Relaxed structures from a DFT study of O on N's site at the perfect basal screw dislocation in AlN (P63mc)

They can include metastable forms and reference structures, such as a clean host or a free molecule. Learned potentials proposed many of the starting structures, and made any amorphous part.

The defect in the dipole's cell (Al288N287O, charge +1), relaxed in r2SCAN:
576
Lattice="16.2484 -14.9327 1.5532 16.1962 14.9327 -1.5536 0 0 12.4276" pbc="T T T"
N 22.73 7.171 -0.669
Al 10.139 7.751 -0.585
Al 20.936 7.775 -0.489
N 20.941 9.669 -0.462
N 20.946 4.684 -0.394
Al 11.946 5.277 -0.384
N 11.936 7.173 -0.433
N 17.332 7.178 -0.374
Al 15.537 7.765 -0.361
N 15.54 9.659 -0.358
Al 11.947 10.228 -0.437
Al 17.333 10.255 -0.357
Al 20.927 2.787 -0.257
N 15.543 4.685 -0.284
Al 17.331 5.284 -0.301
N 17.329 12.15 -0.286
Al 15.538 12.736 -0.257
N 11.928 2.19 -0.165
N 17.322 2.193 -0.134
Al 15.53 2.789 -0.138
N 15.561 -0.299 0.115
Al 17.342 0.296 0.088
N 20.983 -0.322 0.168
Al 11.957 0.289 0.157
N 3.773 2.204 0.186
Al 29.058 2.787 0.182
N 17.351 -2.786 0.29
Al 15.556 -2.198 0.265
N 10.199 -0.307 0.35
N 25.413 2.149 0.331
N 11.961 -2.799 0.356
Al 20.959 -2.224 0.395
Al 22.731 0.293 0.356
Al 10.176 -2.191 0.501
Al 7.442 2.792 0.522
N 10.16 -5.272 0.621
N 22.747 -2.798 0.647
N 7.439 4.689 0.588
Al 25.448 5.271 0.597
Al 22.758 -4.7 0.656
Al 6.537 -4.666 0.925
N 23.659 4.663 0.939
Al 23.644 7.77 0.86
N 26.396 -5.283 0.954
N 6.524 -2.77 0.957
Al 23.678 2.776 0.986
Al 9.227 5.268 0.96
N 9.218 7.168 0.951
Al 26.421 -2.226 1.094
N 20.029 7.178 1.077
Al 12.843 7.757 1.129
N 12.849 9.649 1.123
Al 20.03 10.257 1.109
N 28.201 -2.812 1.216
Al 4.734 -2.195 1.171
N 9.178 2.189 1.236
N 12.851 4.685 1.196
Al 20.027 5.286 1.161
N 14.638 7.172 1.193
Al 18.233 7.769 1.171
N 18.236 9.663 1.186
Al 14.641 10.244 1.198
N 26.455 -0.339 1.274
Al 6.481 0.329 1.305
N 20.01 2.183 1.336
N 18.238 4.689 1.256
Al 14.642 5.277 1.254
N 14.643 12.14 1.281
Al 18.231 12.741 1.276
N 4.72 -0.298 1.375
N 31.781 -0.297 1.442
Al 28.207 0.28 1.426
N 14.629 2.192 1.431
Al 12.839 2.79 1.374
Al 18.221 2.792 1.392
Al 1.122 0.302 1.464
Al 14.651 0.292 1.649
N 14.647 -12.741 1.673
Al 18.24 -12.134 1.701
N 12.874 -0.304 1.725
N 18.258 -0.302 1.664
Al 20.037 0.295 1.672
N 28.153 2.181 1.727
N 18.254 -10.235 1.844
N 14.658 -2.791 1.834
Al 18.251 -2.202 1.836
Al 4.682 2.81 1.783
N 12.865 -10.252 1.915
Al 14.66 -9.655 1.853
Al 20.046 -9.641 1.934
N 14.652 -7.759 1.916
Al 18.25 -7.165 1.935
N 18.254 -5.269 1.924
Al 14.655 -4.686 1.916
N 20.044 -2.789 1.946
Al 12.865 -2.199 1.881
Al 9.221 0.275 1.896
N 6.437 2.181 1.942
Al 26.381 2.786 1.895
N 20.046 -7.746 2.024
Al 12.858 -7.17 1.986
N 12.862 -5.279 1.998
Al 20.048 -4.689 2.005
N 23.741 -0.317 2
N 9.238 -2.777 2.099
N 26.372 4.672 2.105
Al 6.505 5.27 2.132
N 9.239 -7.766 2.165
Al 23.673 -7.18 2.249
N 23.682 -5.276 2.227
Al 9.248 -4.675 2.189
Al 23.689 -2.213 2.208
N 22.731 7.166 2.435
N 7.455 -5.265 2.452
Al 25.478 -4.699 2.492
Al 7.456 -2.184 2.499
Al 22.728 5.27 2.509
Al 10.138 7.754 2.521
N 25.468 -2.797 2.593
N 10.158 4.683 2.559
Al 20.936 7.768 2.614
N 20.941 9.664 2.643
N 3.825 -2.781 2.724
N 7.502 -0.291 2.711
N 22.662 2.161 2.671
N 20.934 4.696 2.714
Al 11.945 5.278 2.723
N 11.934 7.173 2.675
N 17.333 7.177 2.732
Al 15.538 7.764 2.746
N 15.541 9.658 2.75
Al 11.942 10.232 2.668
Al 17.334 10.254 2.749
Al 29.102 -2.208 2.797
Al 25.457 0.258 2.814
Al 10.152 2.796 2.778
N 15.542 4.685 2.822
Al 17.331 5.283 2.802
N 17.33 12.149 2.821
N 11.928 2.19 2.941
Al 20.905 2.803 2.851
Al 15.539 12.736 2.851
N 2.027 -0.293 2.992
N 29.11 -0.311 2.957
Al 3.808 0.313 2.978
Al 30.886 0.293 3.019
N 17.32 2.193 2.969
Al 15.529 2.789 2.966
N 17.341 -12.733 3.231
Al 15.554 -12.142 3.244
N 15.559 -0.299 3.22
Al 17.34 0.296 3.189
N 20.949 -0.309 3.283
Al 11.957 0.288 3.262
N 3.774 2.204 3.294
Al 29.065 2.79 3.293
N 15.559 -10.245 3.392
Al 17.352 -9.648 3.405
N 17.35 -2.786 3.397
Al 15.555 -2.198 3.371
Al 22.705 0.319 3.368
N 25.402 2.172 3.432
N 20.955 -10.224 3.487
Al 11.967 -9.654 3.496
N 11.95 -7.76 3.547
N 17.349 -7.752 3.48
Al 15.554 -7.168 3.471
N 15.557 -5.273 3.471
Al 17.35 -4.683 3.468
N 11.962 -2.799 3.462
Al 20.955 -2.212 3.5
N 10.199 -0.307 3.456
Al 20.958 -7.169 3.595
N 20.964 -5.268 3.575
Al 11.958 -4.69 3.558
Al 10.176 -2.192 3.607
Al 7.442 2.792 3.63
Al 10.157 -7.167 3.702
N 10.161 -5.272 3.727
N 22.745 -2.785 3.736
N 7.44 4.689 3.696
Al 25.45 5.278 3.703
N 22.753 -7.761 3.776
Al 22.758 -4.687 3.753
Al 6.536 -4.668 4.031
Al 23.644 7.77 3.964
N 26.392 -5.28 4.059
N 6.524 -2.771 4.064
Al 23.669 2.798 4.083
N 23.66 4.684 4.05
Al 9.227 5.27 4.066
N 9.217 7.171 4.058
Al 26.411 -2.208 4.187
N 20.026 7.184 4.184
Al 12.842 7.76 4.235
N 12.846 9.652 4.228
Al 20.029 10.257 4.214
N 28.193 -2.807 4.32
Al 4.734 -2.195 4.278
N 26.435 -0.32 4.345
N 9.179 2.189 4.343
N 12.85 4.685 4.303
Al 20.02 5.295 4.266
N 14.637 7.174 4.3
Al 18.23 7.772 4.276
N 18.235 9.665 4.293
Al 14.639 10.246 4.304
Al 6.481 0.329 4.412
N 19.993 2.198 4.448
N 18.232 4.694 4.364
Al 14.64 5.278 4.36
N 14.638 12.142 4.387
Al 18.231 12.741 4.382
N 4.721 -0.298 4.482
Al 28.194 0.283 4.52
N 14.626 2.193 4.537
Al 12.838 2.791 4.48
Al 18.208 2.799 4.498
N 31.785 -0.298 4.554
Al 1.125 0.302 4.573
N 14.654 -12.739 4.782
Al 18.241 -12.133 4.809
N 12.871 -0.304 4.831
N 18.243 -0.299 4.773
Al 14.647 0.293 4.753
Al 20.013 0.311 4.768
N 28.148 2.186 4.831
N 14.657 -2.791 4.941
Al 18.248 -2.2 4.943
Al 4.682 2.811 4.89
N 12.869 -10.249 5.023
N 18.254 -10.234 4.951
Al 14.662 -9.653 4.961
Al 20.046 -9.639 5.041
N 14.654 -7.758 5.024
Al 18.251 -7.164 5.042
N 18.255 -5.267 5.031
Al 14.655 -4.686 5.023
Al 12.864 -2.199 4.988
Al 9.222 0.275 5.003
N 6.437 2.181 5.05
Al 26.376 2.795 4.991
N 20.047 -7.744 5.132
Al 12.86 -7.169 5.093
N 12.863 -5.278 5.105
Al 20.05 -4.684 5.11
N 20.044 -2.783 5.055
N 23.743 -0.311 5.055
N 9.238 -2.776 5.205
N 26.373 4.679 5.212
Al 6.506 5.274 5.239
N 9.241 -7.761 5.271
N 23.68 -5.265 5.331
Al 9.248 -4.674 5.295
Al 23.685 -2.208 5.294
Al 23.672 -7.172 5.355
N 22.728 7.178 5.542
N 7.455 -5.264 5.558
Al 25.477 -4.689 5.595
Al 7.456 -2.184 5.606
Al 22.724 5.286 5.613
Al 10.136 7.758 5.626
N 25.465 -2.786 5.693
N 10.158 4.684 5.665
Al 20.933 7.776 5.72
N 20.94 9.67 5.75
N 3.825 -2.782 5.83
N 7.503 -0.291 5.817
N 22.65 2.183 5.768
N 20.929 4.71 5.821
Al 11.945 5.279 5.83
N 11.933 7.176 5.781
N 17.33 7.181 5.839
Al 11.941 10.236 5.773
Al 29.096 -2.205 5.9
Al 25.459 0.267 5.89
Al 10.153 2.797 5.886
N 15.538 4.688 5.929
Al 17.325 5.289 5.908
Al 15.535 7.767 5.852
N 15.539 9.661 5.856
Al 17.332 10.256 5.855
N 17.328 12.151 5.927
N 11.929 2.19 6.049
Al 20.89 2.822 5.953
Al 15.536 12.738 5.956
N 2.028 -0.293 6.1
N 29.099 -0.307 6.058
Al 3.809 0.314 6.085
Al 30.879 0.294 6.123
N 17.31 2.196 6.076
Al 15.521 2.792 6.073
N 17.343 -12.732 6.339
N 15.549 -0.3 6.326
Al 17.323 0.299 6.292
Al 15.556 -12.141 6.353
N 20.937 -0.294 6.385
Al 11.957 0.289 6.37
Al 22.677 0.353 6.362
N 3.774 2.205 6.401
Al 29.06 2.791 6.398
N 15.561 -10.244 6.5
Al 17.353 -9.647 6.512
N 17.349 -2.786 6.504
Al 15.553 -2.198 6.478
N 25.393 2.179 6.531
N 20.956 -10.222 6.594
Al 11.967 -9.651 6.603
N 17.35 -7.75 6.587
Al 15.554 -7.167 6.578
N 15.557 -5.272 6.578
Al 17.35 -4.683 6.574
N 11.962 -2.798 6.57
Al 20.955 -2.205 6.606
N 10.2 -0.307 6.564
N 11.951 -7.757 6.654
Al 20.959 -7.164 6.702
N 20.966 -5.261 6.682
Al 11.959 -4.689 6.665
Al 10.176 -2.192 6.714
Al 7.442 2.793 6.736
Al 10.158 -7.164 6.809
N 10.161 -5.269 6.834
N 22.749 -2.764 6.846
N 7.44 4.69 6.802
Al 25.45 5.284 6.808
N 22.754 -7.755 6.883
Al 22.759 -4.674 6.858
Al 6.537 -4.667 7.138
Al 23.643 7.772 7.073
N 26.389 -5.274 7.163
N 6.524 -2.77 7.171
Al 23.669 2.823 7.167
N 23.658 4.699 7.152
Al 9.226 5.272 7.172
N 9.215 7.174 7.163
Al 26.406 -2.203 7.287
N 20.023 7.195 7.291
Al 12.842 7.761 7.341
N 12.845 9.655 7.333
Al 20.028 10.257 7.322
N 28.188 -2.802 7.425
Al 4.734 -2.195 7.384
N 26.42 -0.312 7.443
N 12.85 4.686 7.41
Al 20.012 5.31 7.37
N 14.637 7.175 7.407
Al 18.227 7.777 7.384
N 18.233 9.669 7.4
Al 14.639 10.248 7.411
Al 6.482 0.329 7.519
N 9.179 2.19 7.45
N 18.227 4.7 7.469
Al 14.64 5.28 7.469
N 14.636 12.144 7.494
Al 18.23 12.742 7.489
N 4.721 -0.298 7.589
Al 28.185 0.285 7.621
N 14.628 2.194 7.647
N 19.978 2.207 7.552
Al 12.838 2.791 7.589
Al 18.194 2.807 7.603
N 31.779 -0.297 7.66
Al 1.121 0.302 7.679
N 14.65 -12.739 7.888
Al 18.242 -12.132 7.916
N 12.872 -0.303 7.94
N 18.223 -0.302 7.874
Al 14.648 0.293 7.865
Al 19.969 0.321 7.853
N 28.139 2.186 7.936
N 14.658 -2.79 8.049
Al 18.246 -2.203 8.05
Al 4.683 2.811 7.997
N 12.868 -10.249 8.131
N 18.255 -10.233 8.059
Al 14.662 -9.653 8.069
Al 20.047 -9.637 8.148
N 14.653 -7.758 8.131
Al 18.251 -7.162 8.149
N 18.257 -5.264 8.138
Al 14.655 -4.685 8.131
Al 12.864 -2.199 8.096
Al 9.222 0.276 8.11
Al 26.367 2.795 8.094
N 20.048 -7.74 8.239
Al 12.859 -7.169 8.201
N 12.863 -5.277 8.213
Al 20.051 -4.681 8.216
N 20.047 -2.779 8.162
N 23.745 -0.297 8.206
N 6.437 2.181 8.156
N 9.238 -2.776 8.313
N 26.367 4.676 8.319
Al 6.505 5.274 8.344
N 9.241 -7.756 8.378
N 23.678 -5.254 8.439
Al 9.248 -4.674 8.403
Al 23.686 -2.195 8.416
Al 23.671 -7.166 8.461
N 7.454 -5.263 8.666
Al 25.478 -4.686 8.7
Al 7.456 -2.184 8.713
Al 22.723 5.282 8.723
N 22.728 7.175 8.652
Al 10.138 7.755 8.73
N 25.465 -2.779 8.8
N 22.626 2.261 8.841
N 10.157 4.686 8.772
Al 20.933 7.774 8.831
N 3.824 -2.781 8.938
N 7.503 -0.29 8.925
N 20.918 4.732 8.926
Al 11.946 5.279 8.937
N 11.934 7.175 8.887
N 17.332 7.182 8.948
N 20.94 9.668 8.858
Al 11.943 10.236 8.88
Al 29.094 -2.204 9.004
Al 25.457 0.279 8.994
Al 10.152 2.798 8.992
N 15.542 4.687 9.037
Al 17.329 5.289 9.02
Al 15.536 7.767 8.96
N 15.539 9.661 8.962
Al 17.332 10.257 8.963
N 17.328 12.152 9.034
Al 20.853 2.861 9.056
Al 15.536 12.738 9.063
N 2.026 -0.293 9.206
N 29.085 -0.306 9.164
Al 3.808 0.314 9.191
Al 30.872 0.293 9.23
Al 22.515 0.474 9.236
N 11.928 2.191 9.156
N 17.319 2.197 9.19
Al 15.526 2.791 9.184
N 17.341 -12.732 9.445
N 15.556 -0.298 9.438
Al 17.335 0.299 9.412
Al 15.553 -12.142 9.459
N 20.902 -0.297 9.467
Al 11.957 0.289 9.478
N 3.773 2.205 9.507
Al 29.056 2.787 9.503
N 15.56 -10.245 9.607
Al 17.352 -9.647 9.619
N 17.35 -2.783 9.613
Al 15.554 -2.197 9.586
N 25.378 2.17 9.638
N 20.957 -10.222 9.7
Al 11.964 -9.653 9.71
N 17.35 -7.751 9.693
Al 15.554 -7.167 9.685
N 15.558 -5.272 9.685
Al 17.35 -4.682 9.683
N 11.962 -2.798 9.678
Al 20.959 -2.206 9.716
N 10.2 -0.306 9.671
N 11.949 -7.759 9.761
Al 20.961 -7.161 9.808
N 20.972 -5.254 9.789
Al 11.958 -4.689 9.773
Al 10.176 -2.191 9.822
Al 7.442 2.793 9.842
Al 10.156 -7.165 9.918
N 10.161 -5.27 9.942
N 7.44 4.691 9.908
Al 25.444 5.274 9.917
N 22.754 -7.754 9.988
Al 22.764 -4.669 9.971
N 22.767 -2.737 9.979
Al 6.536 -4.667 10.245
Al 23.643 7.771 10.181
N 26.393 -5.278 10.265
N 6.524 -2.77 10.278
Al 23.66 2.789 10.303
N 23.652 4.675 10.265
Al 9.227 5.271 10.279
N 9.218 7.174 10.27
Al 26.406 -2.211 10.397
N 20.026 7.19 10.405
Al 12.843 7.759 10.448
N 12.846 9.653 10.439
Al 20.029 10.257 10.43
N 28.189 -2.8 10.532
Al 4.734 -2.195 10.491
N 12.851 4.685 10.516
Al 20.021 5.304 10.493
N 14.638 7.174 10.514
Al 18.23 7.775 10.493
N 18.234 9.667 10.507
Al 14.64 10.246 10.518
N 26.385 -0.314 10.568
Al 6.481 0.329 10.625
N 9.178 2.19 10.557
N 18.236 4.694 10.58
Al 14.642 5.279 10.576
N 14.639 12.142 10.601
Al 18.23 12.741 10.596
N 4.721 -0.298 10.695
Al 28.175 0.28 10.731
N 20.007 2.199 10.661
Al 12.839 2.791 10.696
Al 18.215 2.798 10.719
N 31.778 -0.297 10.763
Al 1.121 0.302 10.785
N 14.628 2.193 10.755
N 14.646 -12.74 10.994
Al 18.241 -12.133 11.022
N 12.873 -0.303 11.047
N 18.259 -0.296 10.989
Al 14.649 0.293 10.973
Al 20.033 0.313 11.004
N 28.137 2.18 11.041
Al 4.682 2.811 11.103
N 12.865 -10.252 11.237
N 18.255 -10.234 11.165
Al 14.66 -9.655 11.175
N 14.652 -7.759 11.237
N 18.257 -5.266 11.244
Al 14.655 -4.686 11.238
N 14.658 -2.79 11.156
Al 12.865 -2.199 11.203
Al 18.251 -2.198 11.158
Al 9.222 0.276 11.217
Al 26.365 2.784 11.205
Al 20.046 -9.638 11.253
N 20.048 -7.742 11.342
Al 12.858 -7.17 11.308
Al 18.251 -7.164 11.255
N 12.862 -5.279 11.319
Al 20.05 -4.685 11.324
N 20.048 -2.782 11.264
N 6.436 2.182 11.263
N 9.238 -2.776 11.42
N 26.365 4.668 11.425
N 9.238 -7.764 11.486
N 23.683 -5.26 11.545
Al 9.248 -4.674 11.511
Al 6.505 5.272 11.451
Al 23.672 -7.172 11.567
Al 23.716 -2.277 11.573
O 23.878 -0.442 11.63
N 7.454 -5.263 11.773
Al 25.491 -4.709 11.812
Al 7.455 -2.184 11.82
Al 22.731 5.278 11.832
N 25.49 -2.81 11.914
N 10.158 4.684 11.878
N 3.824 -2.781 12.045
N 7.503 -0.29 12.031
N 22.694 2.09 11.979
Al 29.097 -2.207 12.115
Al 10.152 2.797 12.098
Al 25.528 0.253 12.193
N 2.026 -0.293 12.312
N 29.091 -0.308 12.268
Al 3.808 0.313 12.298
Al 30.876 0.292 12.335
N 17.34 -12.733 12.551
Al 15.552 -12.143 12.564
N 15.559 -10.246 12.713
Al 17.352 -9.648 12.725
N 20.956 -10.223 12.807
Al 11.962 -9.656 12.816
N 17.35 -7.752 12.8
Al 15.554 -7.168 12.791
N 15.558 -5.273 12.791
Al 17.35 -4.683 12.789
N 11.948 -7.762 12.868
Al 20.956 -7.17 12.915
N 20.963 -5.269 12.896
Al 11.958 -4.69 12.879
Al 10.155 -7.168 13.024
N 22.753 -7.757 13.094
